DFT results

Crystal & Space group & Case & Functional & Remark & Phonon frequency at 50% thermal conductivity accumulation [THz] & Phonon MFP Λ at κ$_{cum}$/κ$_{L}$ = 50% [nm] \\
\hline
wurtzite gallium mononitride & P6$_{3}$mc & H interstitial defect, +1 charge state, 1 × 10²⁰ defects per cm³, at 300 K within the relaxation time approximation, excluding scattering by free carriers & PBEsol (partly with r2SCAN force constants) + T-matrix and Boltzmann transport & the same calculation in r2SCAN missed its lab check on dopants that give free carriers; the defect's scattering is probably a little low; rough, as an atom is too loosely held to be harmonic & 3.4 & 170 \\
β-Si3N4 & P63/m & Fe on Si's site, charge -1, 5 unpaired electrons, no free-carrier scattering, 1e20 defects/cm³, 300 K, relaxation-time approximation & HSE06 (partly with r2SCAN force constants) + T-matrix and Boltzmann transport & the same calculation in r2SCAN missed its lab check on dopants that give free carriers; the defect's scattering is probably a little low; leaves out scattering by the defect's spin or reorientation; this method makes the pure crystal's conductivity far too high & 3.2 & 420 \\
zinc-blende indium monophosphide & F$\bar{4}$3m & O substitutional on P, 1 × 10²⁰ cm⁻³ neutral defects, each with 1 unpaired spin, at 300 K within the RTA & HSE06 (partly with r2SCAN force constants) + T-matrix and Boltzmann transport & the same calculation in r2SCAN missed its lab check; leaves out scattering by the defect's spin or reorientation & 1.4 & 570 \\
4H-SiC & P63mc & Pt on C's site, 4H polytype, quasi-cubic (k) C site, charge +2, no free-carrier scattering, 1e20 defects/cm³, 300 K, relaxation-time approximation & HSE06 (partly with r2SCAN force constants) + T-matrix and Boltzmann transport & the same calculation in r2SCAN missed its lab check on dopants that give free carriers; the defect's scattering is probably a little low; from a small supercell, whose images affect the defect strongly & 5.4 & 120 \\
wurtzite aluminium nitride & - & C substitutional on N, -1 charge state, 1 × 10²⁰ defects per cm³, at 300 K within the relaxation time approximation, excluding scattering by free carriers & r2SCAN + T-matrix and Boltzmann transport & this method missed its lab check on dopants that give free carriers; the defect's scattering is probably a little low; the change in the bonds probably reaches beyond the atoms calculated & 4.8 & 320 \\
B3 aluminium arsenide & - & B interstitial defect, +1 charge state, 1 × 10²⁰ defects per cm³, at 300 K within the relaxation time approximation, excluding scattering by free carriers & HSE06 (partly with r2SCAN force constants) + T-matrix and Boltzmann transport & the same calculation in r2SCAN missed its lab check on dopants that give free carriers; the defect's scattering is probably a little low; from a small supercell, whose images affect the defect strongly & 2.4 & 120 \\
zinc-blende AlP & F-43m & F on P's site, neutral, F relaxed off the site, like an interstitial beside a vacancy, 1e20 defects/cm³, 300 K, relaxation-time approximation & HSE06 (partly with r2SCAN force constants) + T-matrix and Boltzmann transport & the same calculation in r2SCAN missed its lab check & 2.0 & 320 \\
zinc-blende GeSi & F-43m & Ru on Si's site, ordered model, neutral, 1e20 defects/cm³, 300 K, relaxation-time approximation & HSE06 (partly with r2SCAN force constants) + T-matrix and Boltzmann transport & the same calculation in r2SCAN missed its lab check; from a small supercell, whose images affect the defect strongly; the real, disordered material conducts heat much less well & 1.4 & 750 \\
C & Fd-3m & Li on C's site, neutral, 3 unpaired electrons, 1e20 defects/cm³, 300 K, relaxation-time approximation & r2SCAN + T-matrix and Boltzmann transport & this method missed its lab check; leaves out scattering by the defect's spin or reorientation; rough, as an atom is too loosely held to be harmonic & 12 & 180 \\
β-gallium sesquioxide & - & Cr substitutional on Ga, octahedral Ga site, neutral, 3 unpaired electrons, 1e20 defects/cm³, 300 K, relaxation-time approximation & r2SCAN + T-matrix and Boltzmann transport & this method missed its lab check; leaves out scattering by the defect's spin or reorientation & 2.3 & 83 \\
zinc-blende boron nitride & - & Sn substitutional on B, +1 charge state, 1 × 10²⁰ defects per cm³, at 300 K within the relaxation time approximation, excluding scattering by free carriers & HSE06 (partly with r2SCAN force constants) + T-matrix and Boltzmann transport & the same calculation in r2SCAN missed its lab check on dopants that give free carriers; the defect's scattering is probably a little low; from a small supercell, whose images affect the defect strongly & 12 & 85 \\
α-Al2O3 & R-3c & Ru on Al's site, charge -1, no free-carrier scattering, 1e20 defects/cm³, 300 K, relaxation-time approximation & r2SCAN + T-matrix and Boltzmann transport & this method missed its lab check on dopants that give free carriers; the defect's scattering is probably a little low & 3.9 & 49 \\
B1 magnesium monoxide & - & Na substitutional on Mg, -1 charge state, 1 × 10²⁰ defects per cm³, at 300 K within the relaxation time approximation, excluding scattering by free carriers & r2SCAN + T-matrix and Boltzmann transport & this method missed its lab check on dopants that give free carriers; the defect's scattering is probably a little low & 6.3 & 40 \\
zinc-blende GaAs & F-43m & interstitial H, charge -1, no free-carrier scattering, 1e20 defects/cm³, 300 K, relaxation-time approximation & PBEsol (partly with r2SCAN force constants) + T-matrix and Boltzmann transport & the same calculation in r2SCAN missed its lab check on dopants that give free carriers; the defect's scattering is probably a little low; from a small supercell, whose images affect the defect strongly & 1.2 & 150 \\
IGZO (ZnInGaO$_{4}$) & R3m & Sn substitutional on In, ordered model, q = +1, n$_{def}$ = 1×10²⁰ cm⁻³, T = 300 K, BTE-RTA without phonon-carrier scattering & PBEsol (partly with r2SCAN force constants) + T-matrix and Boltzmann transport & the same calculation in r2SCAN missed its lab check on dopants that give free carriers; the defect's scattering is probably a little low; the real, disordered material conducts heat much less well & 1.7 & 170 \\
rutile tin(IV) oxide & P4$_{2}$/mnm & C substitutional on Sn, within the RTA at T = 300 K, neutral vacancy-interstitial-type complex with carbon off-center, concentration 1x10^20 cm^-3 & PBEsol (partly with r2SCAN force constants) + T-matrix and Boltzmann transport & the same calculation in r2SCAN missed its lab check & 2.2 & 36 \\
cubic boron monoarsenide & - & Mg substitutional on B, -1 charge state, 1 × 10²⁰ defects per cm³, at 300 K within the relaxation time approximation, excluding scattering by free carriers & r2SCAN + T-matrix and Boltzmann transport & this method missed its lab check on dopants that give free carriers & 2.5 & 280 \\
zinc-blende gallium monophosphide & - & La substitutional on Ga, 1e20 neutral defects per cm³ at 300 K, in the relaxation time approximation & HSE06 (partly with r2SCAN force constants) + T-matrix and Boltzmann transport & the same calculation in r2SCAN missed its lab check; from a small supercell, whose images affect the defect strongly & 2.2 & 110 \\
baddeleyite-type hafnium(IV) oxide & - & vanadium substitutional on Hf, +1 charge state, 1 × 10²⁰ defects per cm³, at 300 K within the relaxation time approximation, excluding scattering by free carriers & HSE06 (partly with r2SCAN force constants) + T-matrix and Boltzmann transport & the same calculation in r2SCAN missed its lab check on dopants that give free carriers; the defect's scattering is probably a little low; the host's anharmonic force constants fit less well than usual & 2.2 & 25 \\